Simulation summary

PBEsol run on Zn2PBr, sheet, -0.75% uniaxial strain along a shortest lattice vector finished: strain energy = 0.395 meV/atom, σ2D (uniaxial, tensile positive) = -0.414 N/m
PBEsol run on orthorhombic LaTaO4, +1.5% shear, axes [100] and [010] finished: strain energy = 0.522 meV/atom, shearing stress = 0.799 GPa
PET-MAD-S 1.6 (machine-learned potential) run on TaNbMo2 (P2/m, monoclinic), +1.2% strain applied along the [100] axis finished: strain energy = 1.011 meV/atom, applied uniaxial stress (σ > 0 for tension) = 1.564 GPa
PBEsol run on ScRh6C2Se2 (Pm), +3% biaxial strain in the (010) plane (remark: doubtful) finished: strain energy = 10.96 meV/atom
GFN1-xTB (tight binding) run on Ga2AlAs3 (Imm2), +1.6% biaxial strain in the (001) plane, other dimensions held finished: strain energy = 4.426 meV/atom, avg. in-plane stress (+ = tension) = 1.816 GPa
PBE run on Ge3N4 (I-43d, cubic), (110)-plane biaxial strain: -0.75% finished: strain energy = 1.712 meV/atom, avg. in-plane stress (+ = tension) = -2.960 GPa
PBEsol run on anatase TiO2 (I41/amd), -1.2% uniaxial strain along [001] finished: strain energy = 0.580 meV/atom, applied uniaxial stress (σ > 0 for tension) = -1.294 GPa
LDA run on Ag3Cu3Sn2 (Pmm2, orthorhombic), (001)-plane biaxial strain: +1% (remark: doubtful) finished: strain energy = 1.272 meV/atom
PBEsol run on GaAlO3 (R32), -1% biaxial strain in the (0001) plane finished: strain energy = 3.214 meV/atom, avg. in-plane stress (+ = tension) = -5.274 GPa
PET-OMAD-S (machine-learned potential) run on NiSi2 (Fm-3m, cubic), -2% strain applied along the [001] axis finished: strain energy = 2.049 meV/atom, applied uniaxial stress (σ > 0 for tension) = -2.539 GPa
PET-MAD-S 1.6 (machine-learned potential) run on Ca3PbF8 (Cmmm), +3% biaxial strain in the (001) plane, other dimensions held finished: strain energy = 13.90 meV/atom, avg. in-plane stress (+ = tension) = 4.826 GPa
EAM (force field) run on Pt2NiAg2Cu7 (Pmm2, orthorhombic), (001)-plane biaxial strain: -1% finished: strain energy = 0.795 meV/atom, avg. in-plane stress (+ = tension) = -1.001 GPa
Stillinger-Weber (force field) run on 8H-ZnS (P63mc), +1.5% uniaxial strain along [0001] finished: strain energy = 0.889 meV/atom, applied uniaxial stress (σ > 0 for tension) = 0.942 GPa
PBEsol run on cristobalite-type BAsO4 (I-4, tetragonal), +3% biaxial (001) strain at constant perpendicular cell length finished: strain energy = 5.868 meV/atom, avg. in-plane stress (+ = tension) = 2.825 GPa
PBE+U run on CaSrTi2O6 (Pmm2, orthorhombic), +2.25% strain applied along the [100] axis finished: strain energy = 4.046 meV/atom, applied uniaxial stress (σ > 0 for tension) = 4.702 GPa
EAM (force field) run on Ta3Mo (P4/mmm), -2.25% biaxial strain in the (001) plane finished: strain energy = 13.15 meV/atom, avg. in-plane stress (+ = tension) = -5.308 GPa